Q: What does DD-PBE0 on HSE06 geometries give for a F_i center in monoclinic InGaZnO4 in P2/m (Ga/Zn row ordering, q = 0, S = 1/2, near-Cs symmetry)?
A: The net spin on all the F atoms is 0.03 electrons, the net spin on all the Ga atoms is -0.02 electrons, the net spin on all the In atoms is 0.00 electrons, the net spin on all the O atoms is 0.99 electrons and the net spin on all the Zn atoms is 0.01 electrons.

Q: What does PBEsol on HSE06 geometries give for a H_i-F_O pair in monoclinic HfO2 in P21/c (charge state +1, total spin 1/2, O site with CN = 3 (avg. O–Hf 2.08 Å), point group ≈ C1) (remark: this charge is never the stable one)?
A: The net spin on all the F atoms is 0.00 electrons, the net spin on all the H atoms is 0.01 electrons, the net spin on all the Hf atoms is 0.62 electrons and the net spin on all the O atoms is 0.36 electrons.

Q: What does PBEsol on HSE06 geometries give for a F_i center in bixbyite In2O3 in Ia-3 (q = 0, S = 1/2, approximately C1 symmetry)?
A: The net spin on all the F atoms is 0.10 electrons, the net spin on all the In atoms is -0.01 electrons and the net spin on all the O atoms is 0.91 electrons.

Task: estimate the r2SCAN on HSE06 geometries result for F on O's site next to interstitial H in α-quartz SiO2 in P3221 (charge +1, spin 1/2, about C1 symmetry) (remark: this charge is never the stable one).
Answer: net spin on all the F atoms 0.00 electrons, net spin on all the H atoms 0.74 electrons, net spin on all the O atoms 0.24 electrons and net spin on all the Si atoms 0.02 electrons

Task: estimate the DD-PBE0 on HSE06 geometries result for interstitial F next to interstitial H in monoclinic ZrO2 in P21/c (charge -1, spin 1/2, about C1 symmetry) (remark: this charge is never the stable one).
Answer: net spin on all the F atoms 0.00 electrons, net spin on all the H atoms 0.01 electrons, net spin on all the O atoms 0.28 electrons and net spin on all the Zr atoms 0.70 electrons

Task: estimate the r2SCAN on HSE06 geometries result for a F_i-F_i pair in α-GaN (q = -1, S = 1/2, approximate Cs symmetry).
Answer: net spin on all the F atoms 0.07 electrons, net spin on all the Ga atoms -0.01 electrons and net spin on all the N atoms 0.94 electrons

Q: What does HSE06 give for F on O's site next to a vacancy of Ge in rutile GeO2 in P42/mnm (charge -2, spin 1/2, about Cs symmetry)?
A: The net spin on all the F atoms is 0.00 electrons, the net spin on all the Ge atoms is -0.02 electrons and the net spin on all the O atoms is 1.02 electrons.

Q: What does PBEsol on HSE06 geometries give for a F_O center in monoclinic HfZrO4 in Pc (polar orthorhombic phase, alternating Hf/Zr (001) layers, charge state 0, S = 1/2, O site coordinated by 1 Hf and 2 Zr (average distance 2.11 Å), approximately C1 symmetry)?
A: The net spin on all the F atoms is 0.01 electrons, the net spin on all the Hf atoms is 0.15 electrons, the net spin on all the O atoms is 0.30 electrons and the net spin on all the Zr atoms is 0.54 electrons.

Q: What does PBEsol on HSE06 geometries give for interstitial F next to interstitial O in diamond cubic Si in Fd-3m (charge 0, spin 1/2, about Cs symmetry) (remark: this charge is never the stable one)?
A: The net spin on all the F atoms is 0.02 electrons, the net spin on all the O atoms is 0.01 electrons and the net spin on all the Si atoms is 0.97 electrons.

Task: estimate the DD-PBE0 on HSE06 geometries result for a v_Ga-F_O pair in monoclinic Ga2O3 (charge 0, spin 1, on the Ga site with 4 O at a mean 1.84 Å and the O site with 3 Ga at a mean 1.91 Å, about C1 symmetry).
Answer: net spin on all the F atoms 0.00 electrons, net spin on all the Ga atoms -0.04 electrons and net spin on all the O atoms 2.04 electrons

Q: What does HSE06 give for F on O's site in cubic Y2O3 in Ia-3 (charge 0, spin 1/2, about C1 symmetry) (remark: this charge is never the stable one)?
A: The net spin on all the F atoms is 0.01 electrons, the net spin on all the O atoms is 0.37 electrons and the net spin on all the Y atoms is 0.63 electrons.